Simulation summary

Within rVV10, Ta<sub>3</sub>VS<sub>6</sub>Se<sub>2</sub> (P3m1, no. 156) is found to have a formation enthalpy of -1.00 eV per atom.
LaLuV<sub>2</sub>O<sub>8</sub> (I-4m2, no. 119) (under biaxial strain of -0.8% in the (100) plane) was studied in DFT-r2SCAN, where its average electron effective mass equals 1.22 m_0.
TiMoReS<sub>6</sub> (P3m1, no. 156) (at a pressure of 2 GPa) was studied in rVV10, where its cell volume per atom equals 17.9 Å3/atom.
Ti2Pt3Ni3 (Pmmm) (+1% uniaxial strain along [010]) was studied in DFT-PBEsol, where its strain energy per atom equals 0.938 meV/atom and its uniaxial tensile stress (negative in compression) equals 2.519 GPa.